First-principles data

When InGaBi2 (P3m1) is calculated with PET-OMAD-S (machine-learned potential), the shear modulus (Hill average) is 14.51 GPa, the Young's modulus (Hill average) is 38.40 GPa, the elastic constant C11 is 55.00 GPa, the elastic constant C12 is 29.63 GPa, the elastic constant C13 is 21.25 GPa and the elastic constant C33 is 72.18 GPa.